Computed values

Li$_{2}$CdIn [F$\bar{4}$3m, No. 216] | PET-OMAD-S (machine-learned potential) (remark: without LO-TO splitting) | highest zone-center phonon: 316 cm-1
Sc$_{2}$Pd$_{4}$ZnIn [C2/m, No. 12], ordered variant in R$\bar{3}$m | r2SCAN | lattice constant a: 7.858 Å | lattice constant b: 4.550 Å | lattice constant c: 7.913 Å | density: 8.650 g/cm³ | mean distance to the nearest neighbour: 2.720 Å
AuCu2GaTe4 [Pmm2] | r2SCAN-L | density of states within about 0.4 eV of the Fermi level: 0.564 states/eV per atom
BaPd$_{2}$S$_{4}$ [P2$_{1}$/m, No. 11], biaxially strained by -0.8% in the (001) plane | evGW0@PBEsol | calculated band gap: 1.61 eV
Pt7Ni3 [C2/m], no spin | PBEsol | volume: 13.7 Å³/atom
PdGa6 [P4/mmm] | r2SCAN | density: 7.003 g/cm³ | mean distance to the nearest neighbour: 2.680 Å | lattice constant a: 4.345 Å | lattice constant c: 6.589 Å | mean distance from the Ga site to its first shell of neighbours: 2.847 Å
LiMn3C [Pm-3m] | PBEsol | lowest optical phonon at the zone centre (negative if imaginary): 142.1 cm⁻¹
Hg2SnSiP4 [I-4], on the lattice of Hg2GeSiP4 | r2SCAN | elastic constant C33: 123.8 GPa | elastic constant C44: 50.94 GPa | Poisson's ratio (Hill average): 0.335 | longitudinal speed of sound in a polycrystal: 4.842 km/s | transverse speed of sound in a polycrystal: 2.413 km/s | elastic Debye temperature: 288.8 K
Ba2In2O5 [Ima2], +2% uniaxial strain along [010] | TASK | electron effective mass: 0.32 m_e
ZrVNi$_{2}$Si$_{4}$ [P4mm, No. 99] | HSE12 | calculated band gap: 0.00 eV
nitrogen(IV) oxide [P$\bar{1}$, No. 2], at 4.5 GPa | rVV10 (remark: doubtful) | hole mass (harmonic mean over directions): 0.945 m_e
Pb3O4 [Pbam], -0.5% uniaxial strain along [100] | HSEsol+SOC | calculated smallest direct gap: 2.555 eV | hole mass (harmonic mean over directions): 0.629 m_e